Calculated properties

- gas-phase dissociative electron attachment e⁻ + SnMe2(OMe)2 → SnMe2(OMe)⁻ + OCH3: CCSD(T)//ωB97X-D3(BJ) (remark: not checked against measurements) thermochemical threshold energy at 0 K 1.61 eV
- gas-phase ion-pair formation e⁻ + SbH(iPr)2 → Sb(iPr)2⁺ + H⁻ + e⁻: PBE0-D3(BJ)//ωB97X-D3(BJ) (remark: not checked against measurements) thermochemical threshold energy at 0 K 9.18 eV
- gas-phase ion-pair formation e⁻ + MnCp(C2Me2)(CO) → MnCp(CO)⁻ + MeC≡CMe⁺ + e⁻, C2Me2: 2-butyne: r²SCAN-D4//ωB97X-D3(BJ) (remark: not checked against measurements; a ground state's spin is unsure) thermochemical threshold energy at 0 K 9.64 eV
- the gas-phase dissociative ionization e⁻ + Cr(CO)4(OH2) → Cr(CO)4⁺ + H2O + 2 e⁻: r²SCAN-D4//ωB97X-D3(BJ) (remark: not checked against measurements; a ground state's spin is unsure) thermochemical threshold energy at 0 K 8.79 eV
- gas-phase dissociative ionization e⁻ + BCl2(hfac) → BCl(hfac)⁺ + Cl + 2 e⁻, hfac: hexafluoroacetylacetonato: PBE0-D3(BJ)//ωB97X-D3(BJ) (remark: not checked against measurements) thermochemical threshold energy at 0 K 10.50 eV
- gas-phase ion-pair formation e⁻ + GeMe3(SMe) → GeMe2(SMe)⁺ + CH3⁻ + e⁻: CCSD(T)//ωB97X-D3(BJ) (remark: not checked against measurements) thermochemical threshold energy at 0 K 9.50 eV
- gas-phase dissociative electron attachment e⁻ + W(CO)5(py) → W(CO)4(py)⁻ + CO, py: pyridine: PBE0-D3(BJ)//ωB97X-D3(BJ) (remark: not checked against measurements) thermochemical threshold energy at 0 K 0.21 eV
- gas-phase dissociative ionization e⁻ + InMe2(dmp) → InMe2 + dmp⁺ (rearranged) + 2 e⁻, dmp: 3-dimethylaminopropyl: CCSD(T)//ωB97X-D3(BJ) (remark: not checked against measurements) thermochemical threshold energy at 0 K 8.29 eV
- gas-phase dissociative ionization e⁻ + AsMe2(tBu) → AsMe(tBu) + CH3⁺ + 2 e⁻: B2GP-PLYP-D3(BJ)//ωB97X-D3(BJ) (remark: not checked against measurements) thermochemical threshold energy at 0 K 12.46 eV
- gas-phase dissociative ionization e⁻ + Se(NMe2)2 → Se(NMe2) + NMe2⁺ (rearranged) + 2 e⁻: r²SCAN-D4//ωB97X-D3(BJ) (remark: not checked against measurements) thermochemical threshold energy at 0 K 7.53 eV
- gas-phase dissociative ionization e⁻ + NbCl5(NMe3) → NbCl5⁺ + NMe3 + 2 e⁻: ωB97M-V//ωB97X-D3(BJ) (remark: not checked against measurements) thermochemical threshold energy at 0 K 11.17 eV
- gas-phase dissociative ionization e⁻ + SiMe2(NMe2)2 → SiMe2(NMe2) + NMe2⁺ (rearranged) + 2 e⁻: PBE0-D3(BJ)//ωB97X-D3(BJ) (remark: not checked against measurements) thermochemical threshold energy at 0 K 9.76 eV
- gas-phase dissociative ionization e⁻ + Mo(C2Me2)(CO)5 → Mo(CO)5⁺ + MeC≡CMe + 2 e⁻, C2Me2: 2-butyne: B2GP-PLYP-D3(BJ)//ωB97X-D3(BJ) (remark: not checked against measurements) thermochemical threshold energy at 0 K 9.62 eV
- gas-phase dissociative ionization e⁻ + Mn(OH)(hfac) → Mn(hfac) + OH⁺ + 2 e⁻, hfac: hexafluoroacetylacetonato: B2GP-PLYP-D3(BJ)//ωB97X-D3(BJ) (remark: not checked against measurements) thermochemical threshold energy at 0 K 17.23 eV
- gas-phase dissociative ionization e⁻ + HfF2(NMe2) → HfF2 + NMe2⁺ (rearranged) + 2 e⁻: r²SCAN-D4//ωB97X-D3(BJ) (remark: not checked against measurements; the spin-orbit correction may lower a closed shell slightly too much) thermochemical threshold energy at 0 K 10.03 eV
- gas-phase dissociative ionization e⁻ + SeH(OSiMe3) → SeH + OSiMe3⁺ (rearranged) + 2 e⁻: ωB97M-V//ωB97X-D3(BJ) (remark: not checked against measurements) thermochemical threshold energy at 0 K 8.58 eV
- the gas-phase dissociative ionization e⁻ + ScCl2(NEtMe) → ScCl2 + NEtMe⁺ (rearranged) + 2 e⁻: CCSD(T)//ωB97X-D3(BJ) (remark: not checked against measurements) thermochemical threshold energy at 0 K 9.52 eV
- the gas-phase ion-pair formation e⁻ + Sb(OH)(OiPr)2 → Sb(OiPr)2⁺ + OH⁻ + e⁻: PBE0-D3(BJ)//ωB97X-D3(BJ) (remark: not checked against measurements) thermochemical threshold energy at 0 K 8.81 eV
- gas-phase dissociative ionization e⁻ + BMe3(SMe2) → BMe2(SMe2)⁺ + CH3 + 2 e⁻: ωB97M-V//ωB97X-D3(BJ) (remark: not checked against measurements) thermochemical threshold energy at 0 K 8.65 eV
- gas-phase dissociative ionization e⁻ + P(NEt2)2(OH) → P(NEt2)2⁺ + OH + 2 e⁻: PBE0-D3(BJ)//ωB97X-D3(BJ) (remark: not checked against measurements) thermochemical threshold energy at 0 K 9.28 eV
- the gas-phase ion-pair formation e⁻ + MgH(NEt2) → Mg(NEt2)⁺ (rearranged) + H⁻ + e⁻: r²SCAN-D4//ωB97X-D3(BJ) (remark: not checked against measurements) thermochemical threshold energy at 0 K 8.81 eV
- the gas-phase dissociative ionization e⁻ + SnCl3(NSi2H6) → SnCl3⁺ + NSi2H6 + 2 e⁻: CCSD(T)//ωB97X-D3(BJ) (remark: not checked against measurements) thermochemical threshold energy at 0 K 12.15 eV
- gas-phase ion-pair formation e⁻ + InCl2(hfac) → InCl2⁺ + hfac⁻ + e⁻, hfac: hexafluoroacetylacetonato: PBE0-D3(BJ)//ωB97X-D3(BJ) (remark: not checked against measurements) thermochemical threshold energy at 0 K 7.81 eV
- the gas-phase dissociative electron attachment e⁻ + VCpF → VCp + F⁻: CCSD(T)//ωB97X-D3(BJ) (remark: not checked against measurements) thermochemical threshold energy at 0 K 3.36 eV